Simulation summary

At the TASK level, the (110) NaAuC2 surface in P4/mmm (5.3 Å thin film) shows a CBM depth below vacuum of 2.5 eV.
At the HSE level, the (110) ordered AlP0.5Sb0.5 surface in I-42d (10.3 Å thin film) shows a CBM depth below vacuum of 4.4 eV.
According to r²SCAN, the (100) face of rubidium polyphosphate (RbPO3) in P21/c (11.9 Å thin film) has a CBM depth below vacuum of 0.7 eV.
At the HSE level, the (001) surface of ZrS2 in Fd-3m (10.3 Å film) shows a CBM depth below vacuum of 5.0 eV.
According to HISS, the (001) surface of CoTeO3 in Pnma (7.9 Å film) (remark: not the ground state) has a CBM depth below vacuum of 2.7 eV.
According to HSE, the (010) ordered Si0.5Ge0.5 surface in Fmmm (H-passivated thin film, t = 14.3 Å) has a CBM depth below vacuum of 3.6 eV.
According to HSE, the (100) surface of Cs2SnCl3Br in I4mm (8.2 Å film) has a CBM depth below vacuum of 2.3 eV.
At the GGA-PBEsol level, the (010) surface of Pb2SnS3 in Pmmn (18.6 Å film) shows a CBM depth below vacuum of 3.3 eV.
At the GGA-PBEsol level, the (100) ordered Mg0.2Hg0.4Zn0.4Te surface in Imm2 (6.7 Å thin film) shows a CBM depth below vacuum of 3.9 eV.
At the r2SCAN+D3(BJ)-ATM level, the (010) face of diindium trisulfide (In2S3) in Fddd (10.7 Å thin film) shows a CBM depth below vacuum of 4.8 eV.
According to r2SCAN+D4, a free-standing 2D crystal of silicon monotelluride (SiTe) in Cmc21 (3-layer stack) has a CBM depth below vacuum of 3.9 eV.
At the HSE level, the (101) scheelite lutetium vanadate surface (13.5 Å thin film) shows a CBM depth below vacuum of 2.6 eV.